Calculated properties

ScAu4 (space group I4/m); DFT-r2SCAN; mean on site force constant (Sc) 117 N/m; mean on site force constant (Au) 99 N/m
AgBi$_{5}$Te$_{8}$ (space group F-43m); r2SCAN+rVV10; mean on site force constant (Ag) 37 N/m; mean on site force constant (Bi) 75 N/m; mean on site force constant (Te) 67 N/m
rock-salt CsCl (space group Fm-3m); r2SCAN+rVV10; mean on site force constant (Cs) 29 N/m; mean on site force constant (Cl) 26 N/m
In$_{8}$O$_{8}$Pt (space group Fm-3m); DFT-r2SCAN; mean on site force constant (Pt) 258 N/m; mean on site force constant (In) 205 N/m; mean on site force constant (O) 173 N/m
LiFe(PO4)(OH) (space group P-1); r2SCAN+U; mean on site force constant (Li) 58 N/m; mean on site force constant (Fe) 267 N/m; mean on site force constant (H) 259 N/m; mean on site force constant (P) 990 N/m; mean on site force constant (O) 349 N/m
F$_{6}$GeNi (space group P-31c); r2SCAN+U; mean on site force constant (Ni) 209 N/m; mean on site force constant (Ge) 582 N/m; mean on site force constant (F) 169 N/m
Mg$_{2}$PtSi (space group P6$_{3}$/mmc); DFT-r2SCAN; mean on site force constant (Mg) 94 N/m; mean on site force constant (Pt) 136 N/m; mean on site force constant (Si) 139 N/m
CdCsSmTe$_{3}$ (space group Cmcm); r2SCAN+rVV10; mean on site force constant (Cs) 24 N/m; mean on site force constant (Sm) 86 N/m; mean on site force constant (Cd) 79 N/m; mean on site force constant (Te) 80 N/m
AsBFH$_{4}$NO$_{4}$ (space group Cc); r2SCAN+rVV10; mean on site force constant (N) 1048 N/m; mean on site force constant (H) 262 N/m; mean on site force constant (B) 513 N/m; mean on site force constant (As) 813 N/m; mean on site force constant (O) 337 N/m; mean on site force constant (F) 216 N/m
BaCuScSeTe$_{2}$ (space group Cmcm); r2SCAN+rVV10; mean on site force constant (Ba) 64 N/m; mean on site force constant (Cu) 54 N/m; mean on site force constant (Sc) 84 N/m; mean on site force constant (Te) 95 N/m; mean on site force constant (Se) 100 N/m
ilmenite-type manganese metagermanate; r2SCAN+U; mean on site force constant (Mn) 143 N/m; mean on site force constant (Ge) 424 N/m; mean on site force constant (O) 237 N/m
LiAlSiO4·H2O (space group Pna21); DFT-r2SCAN; mean on site force constant (Li) 83 N/m; mean on site force constant (Al) 472 N/m; mean on site force constant (H) 279 N/m; mean on site force constant (Si) 771 N/m; mean on site force constant (O) 394 N/m
S$_{6}$Sc$_{2}$TeTl$_{2}$ (space group C2/m); r2SCAN+rVV10; mean on site force constant (Tl) 26 N/m; mean on site force constant (Sc) 128 N/m; mean on site force constant (Te) 143 N/m; mean on site force constant (S) 94 N/m
Ag$_{2}$Fe$_{2}$O$_{5}$Se$_{2}$Sr$_{3}$ (space group I4/mmm); DFT-r2SCAN; mean on site force constant (Ag) 60 N/m; mean on site force constant (Sr) 98 N/m; mean on site force constant (Fe) 231 N/m; mean on site force constant (O) 142 N/m; mean on site force constant (Se) 88 N/m
CuInS2 (space group Pna21); DFT-r2SCAN; mean on site force constant (Cu) 57 N/m; mean on site force constant (In) 152 N/m; mean on site force constant (S) 141 N/m
AlMg$_{3}$Pt$_{2}$ (space group Fd-3m); DFT-r2SCAN; mean on site force constant (Mg) 84 N/m; mean on site force constant (Pt) 119 N/m; mean on site force constant (Al) 124 N/m
FeCH$_{3}$PO$_{3}$·H$_{2}$O (space group P2$_{1}$); r2SCAN+rVV10; mean on site force constant (Fe) 169 N/m; mean on site force constant (H) 243 N/m; mean on site force constant (C) 777 N/m; mean on site force constant (P) 936 N/m; mean on site force constant (O) 389 N/m
hexagonal Nd3CuSiS7 (space group P63); DFT-r2SCAN; mean on site force constant (Nd) 121 N/m; mean on site force constant (Cu) 101 N/m; mean on site force constant (Si) 308 N/m; mean on site force constant (S) 136 N/m
As$_{2}$O$_{6}$Tl (space group P-31m); DFT-r2SCAN; mean on site force constant (Tl) 104 N/m; mean on site force constant (As) 569 N/m; mean on site force constant (O) 271 N/m
FeSbTe (space group P2$_{1}$/c); DFT-r2SCAN; mean on site force constant (Fe) 169 N/m; mean on site force constant (Sb) 137 N/m; mean on site force constant (Te) 147 N/m
AgCu$_{4}$F$_{7}$ (space group Imm2); DFT-r2SCAN; mean on site force constant (Ag) 32 N/m; mean on site force constant (Cu) 199 N/m; mean on site force constant (F) 106 N/m
PbBi6Te10 (space group R-3m); r2SCAN+rVV10; mean on site force constant (Pb) 48 N/m; mean on site force constant (Bi) 71 N/m; mean on site force constant (Te) 67 N/m
BaPd(PO4)2 (space group R-3); DFT-r2SCAN; mean on site force constant (Ba) 71 N/m; mean on site force constant (Pd) 612 N/m; mean on site force constant (P) 926 N/m; mean on site force constant (O) 335 N/m
GeMg$_{6}$O$_{8}$ (space group Fm-3m); DFT-r2SCAN; mean on site force constant (Mg) 187 N/m; mean on site force constant (Ge) 483 N/m; mean on site force constant (O) 222 N/m
BaCo$_{2}$O$_{8}$P$_{2}$ (space group R-3); r2SCAN+U; mean on site force constant (Ba) 70 N/m; mean on site force constant (Co) 184 N/m; mean on site force constant (P) 974 N/m; mean on site force constant (O) 322 N/m
CaF$_{6}$FeMn (space group P4$_{2}$nm); r2SCAN+U; mean on site force constant (Ca) 166 N/m; mean on site force constant (Mn) 160 N/m; mean on site force constant (Fe) 180 N/m; mean on site force constant (F) 93 N/m
DyPt3B (space group P4mm); DFT-r2SCAN; mean on site force constant (Dy) 97 N/m; mean on site force constant (Pt) 190 N/m; mean on site force constant (B) 153 N/m
As$_{4}$Si$_{3}$ (space group P-43m); DFT-r2SCAN; mean on site force constant (Si) 190 N/m; mean on site force constant (As) 157 N/m
V2C (space group Pbcn); DFT-r2SCAN; mean on site force constant (V) 261 N/m; mean on site force constant (C) 302 N/m
CeNa$_{6}$O$_{5}$ (space group I4mm); DFT-r2SCAN; mean on site force constant (Na) 65 N/m; mean on site force constant (Ce) 311 N/m; mean on site force constant (O) 115 N/m
CuSiTi (space group Pnma); DFT-r2SCAN; mean on site force constant (Ti) 156 N/m; mean on site force constant (Cu) 139 N/m; mean on site force constant (Si) 196 N/m
arsenic dioxide (space group P-1); r2SCAN+rVV10; mean on site force constant (As) 500 N/m; mean on site force constant (O) 270 N/m